Computed values

r²SCAN+U run on CaMg14VO16 in P4/mmm finished: C11 = 309 GPa, C12 = 92.1 GPa, C13 = 88.6 GPa, C33 = 306 GPa, C44 = 137 GPa, C66 = 139 GPa
r²SCAN run on Al2 Ba1 Cu3 in Cmcm, #63 finished: C11 = 113 GPa, C12 = 44.8 GPa, C13 = 40.4 GPa, C22 = 98.1 GPa, C23 = 55.2 GPa, C33 = 135 GPa